{"formula": "KCrBr3", "sg": "Pnma", "xc": "HSE06", "largest atomic magnetic moment [μ_B]": 3.58, "volume magnetization μ0M [T]": 0.31, "energetic preference for ferromagnetism over the lowest-lying alternative ordering [meV per magnetic atom]": 0.0}
{"formula": "V3NiSb4", "sg": "Pma2", "xc": "r2SCAN", "largest atomic magnetic moment [μ_B]": 2.18, "volume magnetization μ0M [T]": 0.00, "magnitude of the spin polarisation P at the Fermi energy [%]": 0.0, "energetic preference for ferromagnetism over the lowest-lying alternative ordering [meV per magnetic atom]": -216.7}